First-principles data

SevenNet-l3i5 (machine-learned potential) gives Ga₂HfCo₂ (I4/mmm) (under uniaxial strain of -1% in the [001] direction) a V/N of 14.6 Å³/atom.